Within r2SCAN, V$_{7}$Cr (space group I4/mmm) is found to have a mean density of states in a window of roughly ±0.4 eV centred on E$_{F}$ of 1.479 states/eV per atom. The (110) surface of MgZr2Ti (space group P4/mmm) (6.4 Å film) was studied in SOGGA, where its mean density of states in a window of roughly ±0.2 eV centred on E$_{F}$ equals 1.552 states/eV per atom. Within r2SCAN+rVV10, a (11$\bar{2}$0)-oriented PbGeTeO$_{6}$ surface (space group P312) (7.7 Å film) is found to have a surface energy of 1.23 J/m^2. Within HSE06, Sc$_{2}$Al$_{3}$Ge$_{2}$ (space group C2/m) is found to have a volume of 17.7 Å^3/atom. The point defect Pt$_\text{Ru}$ (next to 1 In, 7 Nb and 6 Ru) in Nb$_{3}$Ru$_{4}$In (space group R$\bar{3}$m) (1 in 16) was studied in HSE06, where its mean density of states in a window of roughly ±0.4 eV centred on E$_{F}$ equals 0.450 states/eV per atom. Within MGGAC, CaLaRh$_{2}$ (space group P4/mmm) is found to have a mean density of states in a window of roughly ±0.4 eV centred on E$_{F}$ of 0.414 states/eV per atom. The (11-20) surface of RbNaTlBi (space group R3m) (10.6 Å film) was studied in PBEsol, where its ionisation energy equals 2.99 eV. Within PBEsol, Zr$_{2}$ZnGa$_{3}$ (space group R$\bar{3}$m) is found to have a mean density of states in a window of roughly ±0.4 eV centred on E$_{F}$ of 0.468 states/eV per atom.